DFT results

With HISS, we obtain for a Ge dangling bond (backed by two Si and one Ge) with added SH near the interface of SiO2 on relaxed Si0.5Ge0.5(001) (0.9 Å from interface 1 on the Si0.5Ge0.5 side) (remark: one site in one model; shallow levels aren't counted; a lower structure may be missing) a q (E_VBM ≤ E_F ≤ E_CBM, Si0.5Ge0.5) of 0.00 e.